Simulation summary

* Sr2RuPbO6 (P4/mmm): PBEsol ΔE$_{f}$ -1.7 eV/atom
* intermetallic TaRhAu (I4mm): vdW-DF-cx (remark: doubtful: it includes the strain energy of another functional's geometry) ΔE$_{f}$ -0.4 eV/atom
* aluminum monoselenide (AlSe) (I4/mmm): PBEsol ΔE$_{f}$ -0.6 eV/atom
* ordered Cd$_{0.25}$Mg$_{0.5}$Zn$_{0.25}$S (P3m1), ordered P3m1 structure with 30% unlike-atom pairs: BLYP (remark: doubtful: it includes the strain energy of another functional's geometry) ΔE$_{f}$ -1.2 eV/atom
* IrCuZn6 (Pmm2): HSE06 ΔE$_{f}$ -0.2 eV/atom
* La$_{3}$Si$_{2}$C$_{2}$ (I4/mmm): mBEEF ΔE$_{f}$ -0.4 eV/atom
* PtNb2S4Se2 (C2/m): r²SCAN+D3(BJ) ΔE$_{f}$ -1.0 eV/atom
* Mg5Ag6Cd (Immm): HSE06 ΔE$_{f}$ -0.2 eV/atom
* Ti2InN (R3m): r2SCAN ΔE$_{f}$ -1.2 eV/atom
* TaSi$_{6}$C$_{3}$Ge$_{4}$ (R3m): PET-MAD-S 1.6 (machine-learned potential) ΔE$_{f}$ 0.3 eV/atom
* Mo2ZrSnS8 (Amm2): rVV10 ΔE$_{f}$ -0.8 eV/atom
* Sc2SSeTe (Pm, #6): r²SCAN+D3(BJ) ΔE$_{f}$ -1.8 eV/atom